Computed values

Fe(AsF3)2(AsF6)2 (P21/c) by r2SCAN+U+rVV10 → energy above the ground-state hull 4 meV atom⁻¹, volumetric mass density 3.70 g/cm³